Calculated properties

crystal; symmetry; system; method; remark; result
amorphous In-Ga oxide (In:Ga = 1:1); -; "In atom (bonded to 6 O; 3.91 Å from the defect) at an O vacancy (charge +2; the missing O was bonded to 1 In and 2 Ga; nearest metals Ga at 1.7 Å, Ga at 1.8 Å, In at 2.1 Å, Ga at 3.0 Å and Ga at 3.2 Å)"; r²SCAN; "not checked against measurements; a learned potential made the glass; without the cell's charged background, about 0.2 eV higher per unit of positive charge; with the core hole its sign may differ"; "initial-state indium 1s core-electron binding energy minus its mean value in the film without defects -0.24 eV; In 1s BE shift (initial state only, same atom, defective minus pristine) -0.36 eV"
monoclinic gallium(III) oxide; -; V_O, fourfold O site, charge +2; PBEsol; "a lower structure may have been missed; this charge state may not be the stable one"; "distance from the vacancy to the nearest Ga atom 2.22 Å; vacancy–Ga distance (2nd to 3rd nearest Ga atoms) 2.30 Å; distance from the vacancy site to the 4th closest Ga atom 2.83 Å"
cubic rocksalt (B1) AlN with magnesium and molybdenum substituting 12.5% and 4.17% of the cations, respectively; -; stress-free, one quasi-random Al40Mg6Mo2N48 cell; LDA; the same calculation in r2SCAN+rVV10 missed its lab check; total energy difference with respect to the wurtzite phase 83.9 meV per formula unit
Al12Re; Im-3; r2SCAN structure; HSE06 + Boltzmann transport with a constant mean free path; the same calculation in r2SCAN missed its lab check; ordinary RH at 295 K (low-field limit, negative if electron-like) 9.69 ×10⁻¹⁰ m³/C
H2 on Al-terminated RuAl(100) with 14.9 F atoms per nm² preadsorbed; -; 1.07 nm² cell; RPBE//rev-vdW-DF2; "the same calculation in rev-vdW-DF2 missed its lab check on clean surfaces; the surface itself rearranges"; "adsorption energy, with more negative values meaning stronger binding 0.00 eV; change in E_ads with respect to the pristine surface (positive = less strongly bound) -0.01 eV"
hydroxylated monoclinic HfO2 (-111) facet with 2.3 terminal OH and 2.3 μ-OH groups per nm²; -; "surface Hf atom (bonded to 6 O, and to C of the adsorbate; 1.9 Å below the adsorbate-free surface's top heavy atom) beside intact adsorbed CO, coverage 0.76 per nm²"; PBEsol ΔSCF on r2SCAN+rVV10 geometries; "its lab check passed, but had no case like this; less sure for a transition metal in a compound"; ΔBE(Hf 4f7/2) vs. the substrate peak -0.15 eV
alpha-quartz silicon dioxide; P3221; B_i defect, charge +3, atom: Si with 4 O at 1.56 to 1.74 Å, 2.4 Å from the defect; r2SCAN ΔSCF; "such values missed their lab check; the frozen core may make Si's shifts 10 to 20% too large"; "change in silicon 2p binding energy from its perfect-crystal value 4.09 eV; initial-state term of ΔEB(Si 2p) (defective minus perfect crystal) 4.21 eV; core-hole screening component of the silicon 2p XPS chemical shift vs. the defect-free crystal -0.12 eV"
non-crystalline In–Ga–Zn oxide with [In]:[Ga]:[Zn] = 4:2:3; -; In atom (bonded to 4 O at 2.04 to 2.15 Å), defect-free, quenched sample 4; r²SCAN; "such values missed their lab check, which had only other elements; a learned potential made the glass"; "quadrupole coupling constant C_Q of ¹¹⁵In -212 MHz; asymmetry parameter η of the electric field gradient tensor 0.68"
Na–Sn pair (neutral atoms, isolated); -; lowest electronic state found, relative to the separate atoms; scalar-relativistic PBE0; "not checked against measurements; the basis may hold a barely bound electron too tightly"; pair interaction energy at an interatomic distance of 0.2 Å 9923.7 eV
amorphous TiO2 with 4.1 OH per nm²; -; reaction O-H* + Ru(EtCp)(dmpd) → O-Ru(dmpd)* + EtCpH (Ru(EtCp)(dmpd) = (2,4-dimethylpentadienyl)(ethylcyclopentadienyl)ruthenium), 1.46 nm² cell; optB88-vdW//r2SCAN+rVV10; "not checked against measurements; one patch of a glass that a learned potential made"; "ΔE_rxn (separated reactants → adsorbed products) -0.91 eV; ΔE, separated reactants → separated products 0.80 eV; desorption energy E_des of the gas-phase product 1.71 eV"
magnesium at the Σ9 (114)[1-10] symmetric tilt grain boundary in bcc molybdenum; -; one solute atom per 0.84 nm²; r²SCAN; not checked against measurements; E_seg^FS (substitutional site in bulk Mo → most stable site on either fracture surface, negative = bound) -2.08 eV
F⁻ production by DEA to gas-phase RuF(CO)4 with Ru(CO)4 as the neutral fragment; -; -; B2GP-PLYP-D3(BJ)//ωB97X-D3(BJ); not checked against measurements; thermochemical threshold at 0 K -0.15 eV
platinum dialuminide (PtAl2); Fm-3m; mode I cleavage on (100), fluorite-type structure, with a stepped cut in a cell of 4.17 × 8.34 Å; r²SCAN; not checked against measurements; work of cleavage into two relaxed surfaces with the energetically most favourable structure found at the r2SCAN level 3.48 J/m^2
bare W(110) surface; -; "C atom (bonded to H, N and C, and to W of the surface; one of 2 alike) of intact adsorbed 1,3-dimethylimidazol-2-ylidene, coverage 0.88 per nm²"; r2SCAN ΔSCF on r2SCAN+rVV10 geometries; its lab check passed, but had no case like this; C 1s core-level binding energy relative to EF (calibrated against one experimental peak) 285.22 eV
one Ni atom on free-standing monolayer 1H-MoSe2 with O in place of one Se of the upper face; -; -; RPBE on r2SCAN+rVV10 geometries; "not checked against measurements; the path crosses beside the opening; a trap on the path costs more to leave"; "energy barrier for penetration through the sheet from above, measured from the landing site 0.93 eV; through-layer migration barrier for an atom landing on the lower face, relative to its landing site 1.32 eV"
F-for-O substitution in amorphous In-Zn oxide with 1 In to every 5 Zn; -; mean over 3 sites with 4 Zn around the defect's anion, Fermi level at the conduction band minimum, against ½F2 and ½O2; HSE06; "a learned potential made the glass; not checked against measurements"; energy required to form the defect in charge state +1 -1.07 eV
indium(III) phosphide (InP); -; V_In defect, net spin 1 μB at charge 0 and 2 μB at charge -1, in a metastable form at charge 0; r²SCAN; "the same atoms are lower as another defect; may be a broken-symmetry spin state; the spin is unsure; from an extrapolated curve; such values missed their lab check"; "reorganization energy in charge state 0, from the optimized geometry of charge state -1 0.12 eV; Huang–Rhys factor S for relaxation in charge state 0 from the geometry of charge state -1 11"
elementary step BH2Cl* + * → BH2* + Cl* on Ru(0001); -; -; r2SCAN+rVV10//rev-vdW-DF2; the same calculation in rev-vdW-DF2 missed its lab check; "transition-state energy relative to the adsorbed reactant 0.31 eV; apparent activation barrier, referenced to the gas-phase reactant -2.71 eV"
gas-phase ligand exchange Pt(MeCp)(CH3)3 + SiH2Cl2 → Pt(MeCp)(CH3)2Cl + SiH2ClCH3; -; -; transition-state theory with Eckart tunneling on ωB97M-V//ωB97X-D3(BJ); "not checked against measurements; part of the path wasn't followed, so the barrier may be higher"; "base-10 logarithm of the limiting high-pressure rate constant k∞ in cm³ molecule⁻¹ s⁻¹ at 100 °C -38.4; base-10 logarithm of the limiting high-pressure rate constant k∞ in cm³ molecule⁻¹ s⁻¹ at 200 °C -33.6; base-10 logarithm of the limiting high-pressure rate constant k∞ in cm³ molecule⁻¹ s⁻¹ at 300 °C -30.5; base-10 logarithm of the limiting high-pressure rate constant k∞ in cm³ molecule⁻¹ s⁻¹ at 400 °C -28.2"
gaseous triethoxoaluminium (Al(OEt)3); -; "O atom (bonded to C and Al; one of 3 alike), isolated molecule"; RPBE ΔSCF on r2SCAN+rVV10 geometries; its lab check passed, but lacked some of these elements; "O 1s binding energy (referenced to the vacuum level, calibrated to one measured line) 537.10 eV; XPS chemical shift of O 1s vs. O bonded to 2 H in H2O(g) -2.80 eV"
single Sn atom on free-standing ML h-BN with an N-rich 5-7 tilt grain boundary (N-N bonds, misorientation 21.8°); -; -; r2SCAN+rVV10; this method missed its lab check; "adsorption energy at the most stable site, relative to the isolated atom (positive = bound) 1.94 eV; ETS − E_free atom for penetration through the sheet 2.10 eV; formation energy at the most stable site, referenced to bulk Sn 1.45 eV; energy of the penetration transition state referenced to bulk Sn 5.49 eV; lowest-energy-site energy with respect to an adatom on the pristine monolayer -1.39 eV; energy change from an adatom on the pristine sheet to the transition state for crossing the sheet 2.65 eV"
Ca–Sb pair (neutral atoms, isolated); -; lowest electronic state found, relative to the separate atoms; scalar-relativistic LDA; not checked against measurements; "pair interaction energy at an interatomic distance of 1.2 Å 77.45 eV; pair interaction energy at an interatomic distance of 1.3 Å 52.38 eV; pair interaction energy at an interatomic distance of 1.4 Å 35.03 eV; pair interaction energy at an interatomic distance of 1.5 Å 23.41 eV; pair interaction energy at an interatomic distance of 1.6 Å 15.62 eV; pair interaction energy at an interatomic distance of 1.8 Å 6.605 eV"
silicon (Si); -; nearest-neighbor Zn_Si–As_Si pair, charge +1, spin 1, about C3v symmetry, nucleus: Si with 4 Si at 2.35 to 2.36 Å, 7.7 Å from the atom with the most spin, mean of 6 alike; r2SCAN on HSE06 geometries; "the ground state is unsure; probably depends on the cell's size; the isotropic part lacks core polarization"; "²⁹Si Fermi contact term -2.14 MHz; axial component b of the ²⁹Si hyperfine tensor (A∥ = a + 2b) -1.11 MHz"
a-MgSiO3; -; one H2 molecule, at one cell's lowest site, centred 2.22 Å from the nearest atom of the undisturbed glass, closest contact H to Mg 2.21 Å, at rest; r2SCAN+rVV10; a learned potential made the glass; "highest harmonic eigenfrequency of the guest with the glass immobilised 4260 1/cm; guest harm. vib. freq. (2nd highest, glass fixed) 710 1/cm; 3rd highest guest harmonic frequency in the frozen-host approximation 520 1/cm; ω_harm of the guest (4th highest mode, fixed host) 470 1/cm; ω_harm of the guest (5th highest mode, fixed host) 420 1/cm; ω_harm of the guest (6th highest mode, fixed host) 190 1/cm"
the reaction MoF* + H* → Mo* + HF* on Mo/N-terminated β-Mo2N(001); -; -; r2SCAN+rVV10//rev-vdW-DF2; "the same calculation in rev-vdW-DF2 missed its lab check; the saddle is only one stage's, and another may be higher; DFT didn't follow the whole path"; activation barrier with respect to the separately adsorbed reactants 2.47 eV
reaction Rh(acac)* → Rh(CH3C(O)CHC(CH2)O)* + H* on Si-terminated MnP-type RhSi(011) (axes b < a < c); -; acac: acetylacetonate; r2SCAN+rVV10//rev-vdW-DF2; this method puts whole depositions too far uphill; surface reaction energy ΔE, each adsorbate in its own cell 0.53 eV
a free-standing (111) film of 5 cation layers cut from polar orthorhombic (Pca21) ZrO2; -; polar axis c, with 4 HF taken up on each face per 46 Å² cell; r2SCAN+rVV10; not checked against measurements; E_rel of the parent crystal (reference: bulk monoclinic P21/c) 34.8 meV per cation
Ca3Ti2O7 (Ruddlesden-Popper); -; (001) film at -2% biaxial strain, space group Cmc21; LDA; not checked against measurements; "energy of the strained cell relative to the stress-free cell 85.0 meV per formula unit; average in-plane normal stress (positive in tension) -4.6 GPa"
diplatinum silicide (Pt2Si); I4/mmm; stoichiometric crystal; r2SCAN + transition-state theory with r2SCAN vibrations; "this method missed its lab check on diffusion in compounds; a lower path may exist"; "Ea of Pt net-transport diffusivity (not tracer) at 300 °C, ⊥ c 2.43 eV; log10[D_Pt (cm² s⁻¹)] for net mass transport, not tracer diffusion, at 100 °C, ⊥ c -34.8; log10[D_Pt (cm² s⁻¹)] for net mass transport, not tracer diffusion, at 300 °C, ⊥ c -23.4; log10[D_Pt (cm² s⁻¹)] for net mass transport, not tracer diffusion, at 400 °C, ⊥ c -20.2; frequency factor D0 for net platinum transport perpendicular to the c axis (not tracer diffusion) 0.01 cm²/s; activation volume for Pt diffusion perpendicular to the c axis, net transport rather than tracer 0.76 atomic volumes"
gas-phase dissociative electron attachment e⁻ + AsH2(NHMe) → AsH(NHMe) + H⁻; -; -; PBE0-D3(BJ)//ωB97X-D3(BJ); not checked against measurements; thermochemical threshold at 0 K 2.20 eV
hydrogen interstitial close to the amorphous HfO2/amorphous SiO2 interface; -; 3.8 Å into the amorphous HfO2 from interface 1, bonded to 1 O at charge +1, bonded to 3 Hf at charge -1; HSE06; one site in one model; "spin-only total magnetic moment of the supercell, charge state -1 0.00 Bohr magnetons; d(H–Hf), shortest bond of the H atom, q = -1 1.932 Å; IAO partial charge on H (charge state -1) -0.25 e"
gaseous Ni(OAc); -; name: (acetato)nickel; ωB97X-D3(BJ); -; "zero-point energy correction 1.396 eV; lowest harmonic frequency 21 1/cm; highest harmonic vibrational frequency 3191 1/cm"